Calculated properties

Within r2SCAN+rVV10, a surface Ru atom (bonded to 3 H and 9 Ru, and to Al of the adsorbate; 0.1 Å above the adsorbate-free surface's top heavy atom) beside intact adsorbed AlMeCl2 on Ru(0001), with a full layer of H in fcc hollows (coverage 0.99 per nm²) is found to have a shortest bond length Ru-H of 1.76 Å, a longest bond length Ru-H of 1.79 Å, a shortest bond length Ru-Ru of 2.67 Å, a longest bond length Ru-Ru of 2.71 Å and a bond length Ru-Al (to the adsorbate) of 3.00 Å.